First-principles data

Crystal & Symmetry & Theory & Result \\
\hline
LiPd4P2 & Cmmm & r2SCAN & partial DOS of Pd 4d states at E_F per eV and Pd atom 0.28; partial DOS of P 3p states at E_F per eV and P atom 0.38 \\
MnRh4AuGa2 & P4/mmm & r2SCAN & partial DOS of Mn 3d states at E_F per eV and Mn atom 0.29; partial DOS of Rh 4d states at E_F per eV and Rh atom 0.86; partial DOS of Au 5d states at E_F per eV and Au atom 0.49; partial DOS of Ga 4s states at E_F per eV and Ga atom 0.021; partial DOS of Ga 4p states at E_F per eV and Ga atom 0.14 \\